compound & space group & case & theory & V/N [Å³/atom] \\
\hline
Hf₆GeAs₂ & P6̄2m, no. 189 & P6̄2m ordering, 42% unlike pairs & r2SCAN & 19.1 \\
AgCO3 & R-3c & +2% biaxial strain in the (0001) plane & OFR2 & 11.3 \\